1. La3Ag4Si2 in C2/m, (010) surface, ending in La3Ag4Si2 over La3Ag4Si2: r²SCAN work function 3.33 eV